1. CoPd₂Al₈ (C2/m): r2SCAN computed band gap 0.0 eV
2. Na₂AcNpCl₈ (P2/m): HSE06 computed band gap 3.7 eV
3. CaMgPtSn (Cmc2₁): HSE06 computed band gap 0.0 eV
4. Na3Nd2HoSe6 (C2/m): HSE06 (remark: 4f levels left out) computed band gap 2.5 eV
5. C₉H₁₁MnN₉O₂ (C2/c): HSE06 computed band gap 2.8 eV
6. YScCmSbO₇ (Imma): HSE06 computed band gap 4.2 eV
7. C₁₄H₁₈ClNO₂ (P1̄): HSE06 computed band gap 4.7 eV
8. BaMgTe₂O₇ (Ama2): GW (G0W0 from r2SCAN) computed band gap 4.5 eV
9. MgRhTeO₆ (P3̄1c): r2SCAN computed band gap 0.0 eV
10. La₂MgC (P6₃/mmc): r2SCAN computed band gap 0.0 eV
11. ZrTa3Si2 (Fmm2): r2SCAN computed band gap 0.0 eV
12. YMgPtAu (F4̄3m): r2SCAN computed band gap 0.0 eV